At the DFT-r2SCAN level, Zr3NiGe2 (Pnma) shows an occupation n_4p per Ge atom of 3.2 and a normalized first moment of the occupied Ge 4p projected density of states about EF of -2.97 eV.
At the DFT-r2SCAN level, ScHf2AuN (P4/mmm) shows an occupation n_2p per N atom of 4.1 and a normalized first moment of the occupied N 2p projected density of states about EF of -5.40 eV.
At the r2SCAN+rVV10 level, C22H8I2O2 (P21/c) shows an occupation n_2p per C atom of 2.7, a barycentre of the filled part of the C 2p band referenced to the valence band edge Ev of -5.35 eV, an occupation n_1s per H atom of 0.7, a barycentre of the filled part of the H 1s band referenced to the valence band edge Ev of -6.22 eV, an occupation n_2p per O atom of 4.6 and a barycentre of the filled part of the O 2p band referenced to the valence band edge Ev of -3.70 eV.
According to DFT-r2SCAN, TaAgZn2 (P4/mmm) has an occupation n_5d per Ta atom of 4.6, a normalized first moment of the occupied Ta 5d projected density of states about EF of -2.14 eV, an occupation n_4d per Ag atom of 9.9, a normalized first moment of the occupied Ag 4d projected density of states about EF of -5.26 eV, an occupation n_3d per Zn atom of 9.9 and a normalized first moment of the occupied Zn 3d projected density of states about EF of -7.56 eV.